Simulation summary

Formula, Symmetry, Case, Method, Remark, Result
ordered LaPd2In0.5Al0.5, "P-3m1, No. 164", "(10-10) surface plane, thickness t = 3.9 Å", MS1, doubtful, work function 3.0 eV
Bi4Sb2S2Te7, "P1, No. 1", -, r²SCAN+D3(BJ), doubtful: it includes the strain energy of another functional's geometry, formation energy -0.2 eV per atom